A substitutional Au impurity at the Rh site (Au_{Rh}) (site 1 of 3) in Rh2MoZr3 (P-3m1) (1 out of 12) was studied in SevenNet-l3i5 (machine-learned potential), where its substitutional energy equals 0.77 eV.

Sr substituting for Ba in BaPt2In (P63/mmc) (1 in 8) was studied in optPBE-vdW (remark: doubtful: it includes the strain energy of another functional's geometry), where its substitutional energy equals 0.08 eV.

Within PET-OMat-S (machine-learned potential), a substitutional As impurity at the P site (As_{P}) (next to 3 Mo and 3 Ta) in Mo4NbTaP6 (P-6m2) (1 out of 18) is found to have a substitutional energy of 0.92 eV.

A substitutional Ir impurity at the Pb site (Ir_{Pb}) in pyrite-type PbO2 (Pa-3) (1 out of 8) was studied in vdW-DF-C09 (remark: doubtful: it includes the strain energy of another functional's geometry), where its substitutional energy equals -0.38 eV.